Computed values

Q: What does r2SCAN+U give for CaFeV(P2O7)2 in P1?
A: The net magnetization is 0.24 μB/atom.

Q: What does DFT-r2SCAN give for La4ZnGe3 in Pmm2?
A: The net magnetization is 0.22 μB/atom.

Task: estimate the DFT-r2SCAN result for CeCoSi2 in Cmcm.
Answer: net magnetization 0.00 μB/atom

Task: estimate the r2SCAN+U result for Ca2FeTa2O8 in C2/c.
Answer: net magnetization 0.31 μB/atom

Q: What does DFT-r2SCAN give for KAg3Mn(CN)6 in P312?
A: The net magnetization is 0.00 μB/atom.

Task: estimate the DFT-r2SCAN result for Gd2RuPt in P4/mmm.
Answer: net magnetization 3.50 μB/atom

Q: What does DFT-r2SCAN give for V2MnCoIr2Al2 in P-4m2?
A: The net magnetization is 0.05 μB/atom.

Q: What does r2SCAN+U+rVV10 give for C12H18Fe3N4O18 in P-1?
A: The net magnetization is 0.07 μB/atom.

Q: What does DFT-r2SCAN give for Zr3NbAl2 in P-3m1?
A: The net magnetization is 0.00 μB/atom.

Q: What does r2SCAN+rVV10 give for rubidium hexachlorotechnetate(IV) (Rb2TcCl6) in I4/mmm?
A: The net magnetization is 0.00 μB/atom.

Task: estimate the DFT-r2SCAN result for Ir2CrGe in I4/mmm.
Answer: net magnetization 0.00 μB/atom

Q: What does DFT-r2SCAN give for La2CuTi3O10 in I-4m2?
A: The net magnetization is 0.00 μB/atom.